Computed values

Q: What does DFT (r2SCAN) give for AgSbTeO2F6 in P21/c?
A: The self-trapped hole level depth is 1.98 eV, the E_ST(h⁺) is 1.01 eV and the hole polaron hopping barrier is 0.162 eV.

Task: estimate the r2SCAN+rVV10 result for lithium zinc germanate (Li2ZnGeO4) in Pc.
Answer: self-trapped hole level depth 1.22 eV and E_ST(h⁺) 0.45 eV

Task: estimate the DFT (r2SCAN) result for magnesium cadmium oxide (Mg2CdO3) in P-3m1.
Answer: self-trapped hole level depth 1.25 eV, E_ST(h⁺) 0.39 eV and STH level depth on oxygen 1.25 eV

Task: estimate the DFT (r2SCAN) result for neodymium hydroxychloride (Nd(OH)2Cl) in P21/m.
Answer: self-trapped hole level depth 2.55 eV and E_ST(h⁺) 0.616 eV

Q: What does DFT (r2SCAN) give for La2Ti2SiO9 in C2/m?
A: The self-trapped hole level depth is 2.03 eV and the E_ST(h⁺) is 0.753 eV.

Q: What does DFT (r2SCAN) give for K2TiSi3O9 in R3?
A: The self-trapped hole level depth is 2.73 eV and the E_ST(h⁺) is 1.141 eV.

Task: estimate the DFT (r2SCAN) result for LiLa(CN2)2 in P21/m.
Answer: self-trapped hole level depth 1.12 eV and E_ST(h⁺) 0.36 eV

Q: What does DFT (r2SCAN) give for SrB2S4 in P21/c?
A: The self-trapped hole level depth is 0.48 eV and the E_ST(h⁺) is 0.11 eV.

Task: estimate the r2SCAN+rVV10 result for MgCN2 in R-3m.
Answer: self-trapped hole level depth 0.89 eV and E_ST(h⁺) 0.218 eV

Task: estimate the DFT (r2SCAN) result for silver titanium phosphate (AgTi2(PO4)3) in R-3c.
Answer: self-trapped hole level depth 1.84 eV and E_ST(h⁺) 0.86 eV

Q: What does DFT (r2SCAN) give for beta-indium sulfide?
A: The self-trapped hole level depth is 1.02 eV and the E_ST(h⁺) is 0.329 eV.

Task: estimate the DFT (r2SCAN) result for Sc6TeO12 in R-3.
Answer: self-trapped hole level depth 1.92 eV, E_ST(h⁺) 0.67 eV and STH level depth on oxygen 1.92 eV